Calculated properties

[PET-MAD-S 1.6 (machine-learned potential)] tetragonal Fr₂AgYBr₂Cl₄ (I4/mmm): atomic volume = 32.8 Å³ per atom